Computed values

- TiRe intermetallic (Pm-3m, No. 221): r2SCAN meta-GGA net spin moment 0.00 μB per atom